* PbMn5S6 (P3m1): DFT-PBEsol D_calc 4.222 g/cm³, average nearest-neighbour interatomic distance 2.386 Å, cell length a 3.878 Å, length of lattice vector c 20.36 Å, avg. NN distance at the Mn site (4 neighbors) 2.365 Å
* Sc7V2Te2 (Imm2): DFT-PBEsol D_calc 4.629 g/cm³, average nearest-neighbour interatomic distance 2.784 Å, cell length a 3.720 Å, unit cell dimension b 14.64 Å, length of lattice vector c 8.849 Å, avg. NN distance at the V site (7 neighbors) 2.776 Å
* AgAl6Sn (P4/mmm): DFT-r2SCAN D_calc 4.615 g/cm³, average nearest-neighbour interatomic distance 2.853 Å, cell length a 4.168 Å, length of lattice vector c 8.045 Å, avg. NN distance at the Al site (12 neighbors) 2.914 Å
* NbNi7 (Fm-3m): DFT-PBEsol D_calc 9.352 g/cm³, average nearest-neighbour interatomic distance 2.510 Å, cell length a 7.099 Å, avg. NN distance at the Nb site (12 neighbors) 2.510 Å
* Pd4PtNi5 (C2/m): DFT-PBEsol D_calc 11.99 g/cm³, average nearest-neighbour interatomic distance 2.536 Å, cell length a 13.30 Å, unit cell dimension b 3.750 Å, length of lattice vector c 5.190 Å, angle between the a and c axes of the conventional cell 101.9 °
* Au2Ag2SnBi (Cmcm): DFT-r2SCAN D_calc 12.20 g/cm³, average nearest-neighbour interatomic distance 2.833 Å, cell length a 5.900 Å, unit cell dimension b 14.54 Å, length of lattice vector c 5.948 Å, avg. NN distance at the Ag site (12 neighbors) 3.023 Å
* IrI3 (P-31m): r2SCAN+rVV10 D_calc 7.043 g/cm³, average nearest-neighbour interatomic distance 2.671 Å, cell length a 6.814 Å, length of lattice vector c 6.719 Å, avg. NN distance at the Ir site (6 neighbors) 2.671 Å; vs experiment: IrI3 (monoclinic, C2/m): density = 7.4 g/cm³
* Zr2TaSb (P4/mmm): DFT-r2SCAN D_calc 9.563 g/cm³, average nearest-neighbour interatomic distance 3.025 Å, cell length a 3.651 Å, length of lattice vector c 6.320 Å, avg. NN distance at the Ta site (10 neighbors) 3.051 Å
* EuPt (Cmcm): DFT-PBEsol D_calc 12.50 g/cm³, average nearest-neighbour interatomic distance 2.899 Å, cell length a 3.932 Å, unit cell dimension b 10.81 Å, length of lattice vector c 4.336 Å, avg. NN distance at the Pt site (9 neighbors) 2.978 Å
* Nb3CAs (Cmcm): DFT-r2SCAN D_calc 8.178 g/cm³, average nearest-neighbour interatomic distance 2.272 Å, cell length a 3.367 Å, unit cell dimension b 10.76 Å, length of lattice vector c 8.195 Å, avg. NN distance at the Nb site (2 neighbors) 2.201 Å
* PtInPb (P4/nmm): DFT-r2SCAN D_calc 12.02 g/cm³, average nearest-neighbour interatomic distance 2.829 Å, cell length a 4.661 Å, length of lattice vector c 6.577 Å, avg. NN distance at the Pb site (4 neighbors) 2.930 Å
* Sr3NiO4 (R-3c): DFT-r2SCAN D_calc 5.154 g/cm³, average nearest-neighbour interatomic distance 2.185 Å, cell length a 7.453 Å, length of lattice vector c 15.49 Å, avg. NN distance at the Sr site (7 neighbors) 2.633 Å
* vacancy-ordered double perovskite Cs2PtCl6 (Fm-3m), +1.6% uniaxial strain along [110]: DFT-PBEsol D_calc 4.188 g/cm³, average nearest-neighbour interatomic distance 2.608 Å, shortest Pt–neighbor distance in the first coordination shell 2.323 Å, distance from Pt to its farthest first-shell neighbor 2.323 Å, mean transverse normal strain -0.401 %; vs experiment: unstrained Cs2PtCl6 (Fm-3m): density = 4.197 g/cm³
* Al2IBr (C2/m): rev-vdW-DF2 D_calc 3.017 g/cm³, average nearest-neighbour interatomic distance 2.604 Å, cell length a 9.116 Å, unit cell dimension b 4.786 Å, length of lattice vector c 13.63 Å, angle between the a and c axes of the conventional cell 105.2 °
* HfMo3W2N6 (P3m1): DFT-r2SCAN D_calc 12.32 g/cm³, average nearest-neighbour interatomic distance 2.184 Å, cell length a 2.879 Å, length of lattice vector c 17.24 Å, avg. NN distance at the W site (6 neighbors) 2.181 Å
* Al3Y3AgCuIn (P-6): DFT-r2SCAN D_calc 5.546 g/cm³, average nearest-neighbour interatomic distance 2.789 Å, cell length a 7.169 Å, length of lattice vector c 4.264 Å, avg. NN distance at the In site (9 neighbors) 3.012 Å
* Lu2CS (R-3m): DFT-r2SCAN D_calc 9.377 g/cm³, average nearest-neighbour interatomic distance 2.527 Å, cell length a 3.610 Å, length of lattice vector c 18.55 Å, avg. NN distance at the Lu site (6 neighbors) 2.603 Å
* InGaTe3 (Cmc21): HSE06+D3 D_calc 5.831 g/cm³, average nearest-neighbour interatomic distance 2.672 Å, cell length a 4.229 Å, unit cell dimension b 21.98 Å, length of lattice vector c 6.953 Å, Te-site bond distance averaged over the first neighbor shell 2.799 Å
* Y2Co6Al3B (P-6m2): DFT-r2SCAN D_calc 6.267 g/cm³, average nearest-neighbour interatomic distance 2.349 Å, cell length a 5.191 Å, length of lattice vector c 7.076 Å, avg. NN distance at the Co site (8 neighbors) 2.458 Å
* SiTe2 (P63/mmc): r2SCAN+rVV10 D_calc 5.994 g/cm³, average nearest-neighbour interatomic distance 2.837 Å, cell length a 3.873 Å, length of lattice vector c 12.08 Å, shortest interatomic distance involving Si 2.837 Å; vs experiment: SiTe2 (phase not stated): density = 4.39 g/cm³
* RbLiPtF6 (P312): DFT-PBEsol D_calc 4.473 g/cm³, average nearest-neighbour interatomic distance 2.051 Å, cell length a 5.297 Å, length of lattice vector c 6.136 Å, avg. NN distance at the Pt site (6 neighbors) 1.946 Å
* SrCd5P4 (P-3m1): DFT-r2SCAN D_calc 5.643 g/cm³, average nearest-neighbour interatomic distance 2.710 Å, cell length a 4.302 Å, length of lattice vector c 14.20 Å, Cd-site bond distance averaged over the first neighbor shell 2.746 Å
* BiAsSe2Te (R-3m): HSE06+D3 D_calc 6.914 g/cm³, average nearest-neighbour interatomic distance 2.783 Å, cell length a 4.020 Å, length of lattice vector c 58.63 Å, avg. NN distance at the As site (6 neighbors) 2.804 Å
* silicon: DFT-HSE06 D_calc 2.326 g/cm³, average nearest-neighbour interatomic distance 2.353 Å, cell length a 5.433 Å, shortest interatomic distance involving Si 2.353 Å; vs experiment: density = 2.33 g/cm³ (diamond type), a = 5.43 Å (face-centred cubic)
* VPd2Au (Cmcm): DFT-r2SCAN (remark: not the ground state) D_calc 12.52 g/cm³, average nearest-neighbour interatomic distance 2.729 Å, cell length a 5.601 Å, unit cell dimension b 9.545 Å, length of lattice vector c 4.571 Å, shortest interatomic distance involving Au 2.743 Å
* Sr5CaAl4 (P4/mmm): DFT-r2SCAN D_calc 2.823 g/cm³, average nearest-neighbour interatomic distance 3.468 Å, cell length a 3.989 Å, length of lattice vector c 21.66 Å, avg. NN distance at the Al site (8 neighbors) 3.418 Å
* CGa4Cl6O (R3m): HSE06+D3 D_calc 2.704 g/cm³, average nearest-neighbour interatomic distance 1.988 Å, cell length a 12.42 Å, length of lattice vector c 7.165 Å, Ga-site bond distance averaged over the first neighbor shell 2.248 Å
* Y4AsC2Se (P2/m): DFT-r2SCAN D_calc 5.484 g/cm³, average nearest-neighbour interatomic distance 2.642 Å, cell length a 6.549 Å, unit cell dimension b 3.740 Å, length of lattice vector c 6.943 Å, angle between the a and c axes of the conventional cell 108.2 °
* PtNi (R-3m), ↑↓↑↓ spin stacking of (0001) planes: DFT-PBEsol D_calc 16.28 g/cm³, average nearest-neighbour interatomic distance 2.597 Å
* Ir8Li3CuGe4 (I4/mmm): DFT-r2SCAN D_calc 15.18 g/cm³, average nearest-neighbour interatomic distance 2.553 Å, cell length a 5.988 Å, length of lattice vector c 11.67 Å, avg. NN distance at the Cu site (8 neighbors) 2.561 Å
* CsK2F3 (P-3m1): DFT-HSE06 D_calc 3.372 g/cm³, average nearest-neighbour interatomic distance 2.768 Å, cell length a 3.952 Å, length of lattice vector c 9.759 Å, avg. NN distance at the F site (6 neighbors) 2.806 Å
* Ir2Sb5O12 (C2/m): DFT-PBEsol D_calc 7.944 g/cm³, average nearest-neighbour interatomic distance 2.043 Å, cell length a 12.74 Å, unit cell dimension b 6.347 Å, length of lattice vector c 6.563 Å, angle between the a and c axes of the conventional cell 110.9 °